Within r2SCAN+rVV10, Cr replacing Ge (Cr_Ge) in cristobalite-like germanium(IV) selenide (I-42d) is found to have a distance from the Cr atom to its nearest neighbour, Se (charge -3) of 2.45 Å and a displacement of the Cr atom from the lattice site (charge -3) of 0.53 Å.